First-principles data

Formula & Symmetry & Case & Theory & Remark & Magnetic moment [μ_B/atom] & experiment \\
\hline
ZnMnPCl & R3m, no. 160 & two-dimensional structure, 1 layer thick & DFT-LDA & not the ground state; doubtful: the k-mesh, or the interpolation on it, may be too coarse & 1.23 & - \\
(111)-oriented L12 NiFe3 surface & - & thickness t = 6.1 Å & revPBE & - & 2.12 & - \\
MnIrGe2 & P6/mmm & - & DFT-LDA & - & 0.42 & - \\
MnPbCl2I2 & P2/m, no. 10 & two-dimensional structure, 1 layer thick & HSE06 hybrid DFT & - & 0.83 & - \\
HfZrV2S8 & P1 & - & DFT-LDA & - & 0.17 & - \\
1T-chromium ditelluride & P-3m1, no. 164 & two-dimensional structure, N = 4 layers & DFT-LDA & - & 0.79 & - \\
(110)-oriented L10 NiPd surface & P4/mmm, no. 123 & thickness t = 7.5 Å & RPBE & - & 0.58 & - \\
(010)-oriented RuTiO4 surface & Cmmm, no. 65 & thickness t = 6.7 Å & DFT-LDA & - & 0.12 & - \\
CoFe & R-3m & (11-20) surface, 5.0 Å film & DFT (PBEsol) & - & 2.24 & - \\
(100)-oriented SnVO4 surface & Cmmm, no. 65 & thickness t = 6.5 Å & DFT (PBEsol) & - & 0.17 & - \\
(001)-oriented Cu2Co surface & I4/mmm, no. 139 & thickness t = 11.2 Å & DFT (PBE) & - & 0.56 & - \\
VCrSe2 & P-3m1 & (10-10) surface, 6.3 Å film & DFT (PBEsol) & not the ground state & 0.94 & - \\
L12 GaFe3 & - & - & r2SCAN meta-GGA & - & 1.82 & - \\
Pd3AgCo4 & R-3m, no. 166 & - & DFT (PBE) & - & 0.99 & - \\
(010)-oriented Ni2MnScP2 surface & Pmc21, no. 26 & thickness t = 13.7 Å & DFT (PBEsol) & - & 0.49 & - \\
ThCr2Si2-type Co2SrP2 & - & - & DFT (PBEsol) & - & 0.14 & - \\
(100)-oriented CrCTe surface & Pmn21, no. 31 & thickness t = 5.1 Å & AM05 & - & 0.70 & - \\
Sc4Fe3CoRh4 & P2/m & - & DFT-LDA & - & 0.62 & - \\
(100)-oriented FeCeSi surface & P4/nmm, no. 129 & thickness t = 10.0 Å & DFT (PBEsol) & - & 0.00 & - \\
(11-20)-oriented AgCo surface & R-3m, no. 166 & thickness t = 5.4 Å & revPBE & - & 0.91 & - \\
AlFeBi2O6 & R3, no. 146 & - & LDA+U & - & 0.50 & - \\
(110)-oriented L21 InMnNi2 surface & - & thickness t = 8.6 Å & DFT (PBEsol) & - & 1.13 & - \\
ferrite (elemental iron) & - & (110) face, thickness t = 8.0 Å & PW91 & - & 2.38 & - \\
fcc nickel & - & - & DFT (PBE) & - & 0.63 & saturation moment per atom = 0.61 μB (fcc) \\